- WC (tungsten carbide) (space group P6̄m2), free-standing (0001) slab, 1.28 nm thick,, 9-layer slab, W-terminated on both sides: PBEsol on rescaled r2SCAN geometries (remark: not checked against measurements) excess energy over the bulk crystal (0 K, surplus atoms referred to W metal) 0.369 eV/atom, excess energy per nominal surface area (0 K, surplus atoms referred to W metal) 3.64 J/m²